First-principles data

crystal; space group; functional; remark; result
Ni2Li3NaK2O4; C222; GGA-PBEsol; doubtful: the cell and its end members may not have kept one structure; energy of mixing from KNa2NiO2 and KLi2NiO2 in the I4/mmm structure 12.52 meV/atom
In3Al9Rh4; P1; PET-OMat-S (machine-learned potential); -; energy of formation -0.47 eV/atom